Computed values

crystal  symmetry  method  μ_0M [T]
CaEuH₂I₂  P4mm, No. 99  r2SCAN+rVV10  0.56